DFT results

system of two uncharged Ba atoms in free space, lowest electronic state found; scalar-relativistic r2SCAN; ΔE from the lowest to the next-lowest electronic configuration found at R = 1 Å: 0.30 eV; ΔE from the lowest to the next-lowest electronic configuration found at R = 1.1 Å: 0.24 eV; ΔE from the lowest to the next-lowest electronic configuration found at R = 1.2 Å: 0.10 eV; ΔE from the lowest to the next-lowest electronic configuration found at R = 1.4 Å: 0.11 eV; ΔE from the lowest to the next-lowest electronic configuration found at R = 1.5 Å: 0.40 eV; ΔE from the lowest to the next-lowest electronic configuration found at R = 1.6 Å: 0.20 eV
amorphous InGaZnO4 of low density (5.53 g/cm³), O atom (bonded to 2 In, 1 Ga and 1 Zn; 3.93 Å from the defect) at an O vacancy holding one H (charge -1; as H on metal; the missing O was bonded to 2 In and 1 Zn; nearest metals Zn at 1.7 Å, In at 1.7 Å, In at 2.3 Å, Zn at 3.2 Å and In at 3.3 Å); r²SCAN (remark: such values missed their lab check; a learned potential made the glass; metals trap two of the electrons, and in HSE06 such forms are almost never as stable as charge +1); oxygen-17 quadrupolar coupling C_Q: 1.42 MHz; ηQ: 0.43
CH3 adsorbed on Al/Ni-terminated NiAl(110) precovered with 5.3 CH3 per nm², 0.94 nm² cell; rev-vdW-DF2; net Bader charge of the adsorbate: -0.57 e; change in work function due to adsorption: -0.22 eV; top harmonic vibrational frequency of the adsorbed species: 2917 cm⁻¹
amorphous In-Ga-Zn oxide (In:Ga:Zn = 2:1:1), O atom (bonded to 1 In, 1 Ga and 1 Zn; 2.46 Å from the defect) at interstitial H (charge -1; as H on metal; nearest metals Zn at 1.5 Å, Ga at 2.1 Å, In at 2.6 Å, In at 3.2 Å and Ga at 3.5 Å); LAK on r2SCAN geometries (remark: such values missed their lab check; a learned potential made the glass; usually not the lowest form at this charge); oxygen-17 quadrupolar coupling C_Q: 3.75 MHz
Si_Al substitutional defect at the coincidence-site interface of RuAl(110) and TiN(111) with Ti termination of TiN, one solute atom per 1.64 nm², matched at 13:21 surface cells, rotated by 11.3°, TiN strained by 1.7% and -1.2%; r²SCAN (remark: not checked against measurements; an idealized interface, with no sites tried inside the TiN; the conductor would break within itself first); energy of segregation to the TiN free surface created by fracture, from a substitutional site in bulk RuAl (negative if exothermic): 3.09 eV
alpha-quartz silicon(IV) oxide, oxygen self-interstitial (O_i), charge -1, spin 1/2, about C1 symmetry, nucleus: O with 2 Si at 1.70 to 1.82 Å, part of the defect and with the most spin; HSE06; smallest-magnitude principal value of the ¹⁷O hyperfine tensor: 76.3 MHz; ¹⁷O A-tensor eigenvalue of intermediate magnitude: 77.0 MHz; oxygen-17 hyperfine interaction tensor eigenvalue farthest from zero: -199 MHz; core-polarization contribution to the ¹⁷O isotropic hyperfine coupling constant: 78.9 MHz
the gas-phase reaction MoOI4 → MoOI3 + I; r2SCAN+rVV10//PBE0-D3(BJ) (remark: not checked against measurements); enthalpy of reaction at 298 K: 94.2 kJ/mol
O vacancy binding two H atoms in amorphous In-Ga-O (In:Ga = 1:2); HSE06 (relaxed in HSE06) (remark: a learned potential made the glass; not checked against measurements); site-to-site variation (standard deviation) of the reaction energy per H, vacancy (q = 0) filled from H2 gas to give the filled vacancy (q = 0), Fermi level at CBM: 0.14 eV; site-to-site variation (standard deviation) of the reaction energy per H, vacancy (q = +2) filled from H2 gas to give the filled vacancy (q = 0), Fermi level at CBM: 0.50 eV
the reaction CH3C(CH2)C(CH2)(CH3)O* → CH3C(CH2)(O)C(CH2)CH2* + H* on Ru(10-11); RPBE//rev-vdW-DF2; Ea from the adsorbed reactant: 0.47 eV
CCCCC* decomposition to CCC* + C2* on an Si-terminated MnP-type RhSi(011) slab with axes labelled so that b < a < c; optB88-vdW//rev-vdW-DF2 (remark: not checked against measurements); reaction energy relative to isolated adsorbed species, without coadsorbate interactions: 0.84 eV
PFO(a) → PF(a) + O(a) on the Ir(111) facet; rev-vdW-DF2; oxygen-phosphorus distance in the activated complex (bond being broken): 2.16 angstrom; imaginary frequency of the transition state (magnitude, rigid slab): 263 cm⁻¹; q_Bader(ads) at the TS: -0.35 e; zero-point vibrational energy correction to the forward reaction barrier: -0.05 eV
H-Si(110) surface with each top Si atom singly terminated, etch step (*Si)(*SiH)2SiH + H2O(g) → (*SiH)2SiH(OH) + *SiH (H2O breaking the Si-Si back bond), 1.25 nm² cell; r2SCAN+rVV10; dipole change Δμ per cell along the outward surface normal (TS minus starting surface): 0.27 e Å; q_Hirshfeld(reacting O, TS): -0.12 e; q_Hirshfeld(reacting H, TS): 0.11 e; out-of-plane dipole change per cell with the reaction products still adsorbed (relative to the surface before reaction, positive outwards): -0.06 e Å
the gas-phase reaction CH3N(CH3)CHCH2 → HN(CH3)2 + C2H2; ωB97M(2)//PBE0-D3(BJ) (remark: not checked against measurements); enthalpy of reaction at 298 K: 161.8 kJ/mol
AlCpCl2 adsorbed on Al/Co-terminated CoAl(110); rev-vdW-DF2 (remark: this method missed its lab check on binding energies); adsorption free energy in the harmonic approximation at 200 °C and 10 Pa: -1.75 eV; adsorption free energy in the harmonic approximation at 300 °C and 10 Pa: -1.44 eV; adsorption free energy in the harmonic approximation at 400 °C and 10 Pa: -1.14 eV
wurtzite-structure Al0.67Sc0.33N with 8.33% of its cation sites occupied by Y, stress-free, one quasi-random Al28Sc16Y4N48 cell; PBEsol (remark: the same calculation in r2SCAN+rVV10 missed its lab check); piezoelectric coupling coefficient kt^2: 25.4 %
a-In–Ga–Zn–O with cation ratio In:Ga:Zn = 4:2:3, defect-free, quenched sample 3; LAK ΔSCF on r2SCAN geometries (remark: such values missed their lab check; a learned potential made the glass); change in mean BE(O 1s) − mean BE(In 3d) vs. crystalline In2O3: 0.16 eV; shift in the mean binding-energy separation (O 1s minus Ga 2p) with respect to crystalline β-Ga2O3: -0.19 eV; change in mean BE(O 1s) − mean BE(Zn 2p) vs. crystalline ZnO: -0.19 eV
Mo (molybdenum) (Im-3m, cubic), free-standing 0.16 nm thick (100) film, 1 atomic layer, 300 K, current along [001]; r²SCAN (remark: not checked against measurements; the relaxation wasn't fully converged; magnetic here, unlike the bulk, perhaps spuriously); ballistic conductance divided by width (Gb/W): 3.76 G₀/nm; Sharvin conductance per unit cross section GSh/A: 1.85 ×10¹⁵ S/m²; ballistic G/A as a fraction of the bulk value: 1.50; electrical conductivity normalized to the bulk value for the same constant relaxation time: 1.19; majority-spin fraction of the ballistic conductance: 72 %
H2O impurity (one molecule, intact or as two OH) in amorphous 10:1:1 In-Ga-Zn oxide, at a site beside a void where it rests at charge 0 as two hydroxyls, with O bonded to In at 2.12 Å, In at 2.14 Å, and O bonded to In at 2.12 Å, In at 2.18 Å; DD-PBE0 (remark: a learned potential made the glass; not checked against measurements, and a related check on crystals missed; one site in one model); dissociation energy ΔE_diss (intact molecule → two hydroxyls): -0.73 eV
hydroxylated monoclinic HfO2(-111), with 2.3 terminal OH and 2.3 bridging OH per nm², surface Hf atom (bonded to 6 O, and to N of the adsorbate; 1.7 Å below the adsorbate-free surface's top heavy atom; one of 2 alike) beside intact adsorbed Hf(NEtMe)4, coverage 0.76 per nm²; r2SCAN ΔSCF on r2SCAN+rVV10 geometries (remark: its lab check passed, but had no case like this; its calibration, in a metal, may not carry over; less sure for a transition metal in a compound); Hf 4f7/2 core ionization energy (relative to the vacuum level of the surface with no adsorbate, calibrated using one experimental peak): 21.27 eV
VN (vanadium(III) nitride) (P-6m2, hexagonal), vacancy-mediated ruthenium diffusion, on N's site, paired with a vacancy of N; optB86b-vdW on r2SCAN geometries (remark: not checked against measurements; the host rearranges differently round the pair and the lone vacancy); binding energy of the solute–vacancy pair (positive values mean binding): 1.54 eV
gas-phase ion-pair formation e⁻ + ZrCl4(py) → ZrCl4⁻ + pyridine⁺ + e⁻, py: pyridine; PBE0-D3(BJ)//ωB97X-D3(BJ) (remark: not checked against measurements); thermodynamic threshold energy at 0 K: 8.32 eV
MoP (molybdenum monophosphide) (P-6m2, hexagonal), free-standing 4.93 nm thick (0001) film, 31 atomic layers, both faces Mo-terminated; PBEsol + non-self-consistent spin-orbit coupling on rescaled r2SCAN geometries; electronic density of states at the Fermi energy, N(EF): 0.461 states/(eV atom)
tetragonal (P42/nmc) HfO2 with Al on 6.25% of the cation sites and compensating vacancies on 1.56% of the O sites, with the dopants filling adjacent cation planes in turn, normal to the polar phase's c axis, stress-free, Hf30Al2O63 cell; LDA (remark: not checked against measurements; the tetragonal cell is distorted, and is tetragonal only on average); mean electronic dielectric constant: 5.03
gas-phase dissociative ionization e⁻ + AlCl2(NEt2) → AlCl(NEt2) + Cl⁺ + 2 e⁻; B2GP-PLYP-D3(BJ)//ωB97X-D3(BJ) (remark: not checked against measurements); thermodynamic threshold energy at 0 K: 17.95 eV